Calculated properties

PBEsol ΔSCF on r2SCAN+rVV10 geometries gives a C atom (bonded to O and Co; C-O 1.14 Å, C-Co 1.78 Å) of intact adsorbed Co(CO)3(NO) on (-111)-oriented monoclinic HfO2 after surface hydroxylation (2.3 × 10¹⁴ terminal and 2.3 × 10¹⁴ bridging OH groups/cm²) (0.76 nm⁻² coverage) (remark: its lab check passed, but had no case like this; a bond of the surface opens; less sure, as electrons probably drifted into a level that the hole pulls down) a core-level C 1s binding energy (from the vacuum level of the adsorbate-free surface, calibrated to one measured line) of 291.88 eV.

HSE06 ΔSCF on r2SCAN+rVV10 geometries predicts that a C atom (in C4H10AlO3; bonded to 2 H, C and Al; one of 2 alike) of the adsorbed product of the step O-AlEt2* + O3 → O-AlEt(CH2CH2-OOOH)* (earlier: AlEt3 monomer binds at O-H and loses Et as C2H6) on OH-terminated α-cristobalite SiO2(101) bearing 4.9 single Si–OH groups per square nanometer (0.61 nm⁻² coverage) (remark: its lab check passed, but had no case like this; the product may have lower forms) has a core-level C 1s binding energy (from the vacuum level of the adsorbate-free surface, calibrated to one measured line) of 289.19 eV.

r2SCAN ΔSCF on r2SCAN+rVV10 geometries gives a C atom (bonded to 3 H and C; 2.4 Å above the adsorbate-free surface's top heavy atom) of intact adsorbed acetylacetone (enol) on hydroxylated (0001)-oriented α-Al2O3 slab with 5.1 singly coordinated and 5.1 bridging OH groups per nm² (0.73 nm⁻² coverage) (remark: a bond of the surface opens) a core-level C 1s binding energy (from the vacuum level of the adsorbate-free surface, calibrated to one measured line) of 291.92 eV.

r2SCAN ΔSCF on r2SCAN+rVV10 geometries predicts that a C atom (in a molecule with no bond to the surface; bonded to H, 2 C and Hf; one of 5 alike) of intact adsorbed HfCp(NMe2)3 on β-Si3N4(0001) with 6.0 NH2 and 6.0 NH per nm² (coverage 0.67 per nm²) (remark: its lab check passed, but had no case like this) has a core-level C 1s binding energy (from the vacuum level of the adsorbate-free surface, calibrated to one measured line) of 289.15 eV.